DFT results

α-cristobalite SiO2(101) slab bearing 4.9 single silanols (≡Si-OH) per square nanometer of surface, band of the O-H stretch of weakly hydrogen-bonded OH bonded to Si (one mode per cell) at the reacting site before the step O-HfBr3* + H2S → O-HfBr2(SH)* + HBr (earlier: HfBr4 binds at O-H and loses Br as HBr), 1.6 nm² cell by GGA-PBEsol -> d_avg of the bonds involved in the stretching mode 0.986 Å